DFT results

## monoclinic Fe2Ga5Al (space group C2/m, No. 12)
r2SCAN+rVV10 results
magnetization M: 0.0 Bohr magnetons per atom